{"formula": "AlTaO4", "sg": "I41md, No. 109", "case": "V(O) center, 8b site (0, 0.2, 0.25), under growth conditions most favorable to the defect", "xc": "r2SCAN with HSE06 band edges", "remark": "further charges may be stable", "energy of defect formation with the Fermi level at the gap centre [eV]": -0.17}